Simulation summary

[DFT-PBE] Ge2 Pd1 Si3 W3 (Fmm2) (remark: doubtful: the cell and its end members may not have kept one structure): energy of mixing from WGeSi and WPdSi in the I4mm structure = 94.88 meV/atom